Computed values

Task: estimate the r2SCAN+D3(BJ) result for tungsten sulfoselenide (WSeS) in P-3m1.
Answer: calculated density 8.498 g cm⁻³, average nearest-neighbor distance 2.468 angstrom, lattice parameter along the a axis 3.231 angstrom, length of lattice vector c 25.49 angstrom and mean distance d_avg of the 6 nearest atoms from the W site 2.469 angstrom

Q: What does PET-OMat-S (machine-learned potential) give for TaSi3C2Ge2 in P3m1 (at a pressure of 15 GPa)?
A: The volume per atom is 13 Å³ per atom.

Q: What does GW (G₀W₀@PBE) give for antifluorite magnesium silicide?
A: The computed minimum direct energy gap is 2.460 eV.
As measured, it has a smallest direct gap of 2.17 eV.

Q: What does PBEsol give for VMn2Tl in Fm-3m (remark: doubtful)?
A: The calculated density is 10.24 g cm⁻³, the average nearest-neighbor distance is 2.680 angstrom, the lattice parameter along the a axis is 6.188 angstrom and the mean distance d_avg of the 8 nearest atoms from the Tl site is 2.680 angstrom.

Task: estimate the PBE result for Zr3GeO8 in Amm2 (on the lattice of Zr3HfO8).
Answer: me* 0.68 mₑ

Task: estimate the PBE result for Zr2PtNiSn2 in R3m (uniaxial strain ∥ [1-100]: -1.5%).
Answer: directional harmonic mean hole mass ⟨1/mh*⟩⁻¹ 0.569 mₑ, strain energy 2.470 meV atom⁻¹ and uniaxial stress (+ tensile, − compressive) -2.553 GPa

Q: What does LDA give for InC6 in P6/mmm?
A: The computed bandgap is 0.0 eV.

Q: What does PBEsol give for FeNiSn2 in P6/mmm (at a pressure of 6 GPa)?
A: The relative change in volume ΔV/V0 is -4.274 %.

Task: estimate the PBEsol result for MgHgZn4S6 in R3m.
Answer: me* 0.16 mₑ

Q: What does PBE give for KCuZrS3 in Cmcm (under biaxial strain of -1% in the (100) plane) (remark: doubtful)?
A: The me* is 0.78 mₑ.

Q: What does rVV10 give for Ga4TeSe3 in P3m1 (uniaxial strain ∥ [11-20]: +1.5%)?
A: The strain energy is 1.288 meV atom⁻¹ and the uniaxial stress (+ tensile, − compressive) is 0.935 GPa.

Task: estimate the LDA result for In3AlO6 in R3.
Answer: me* 0.22 mₑ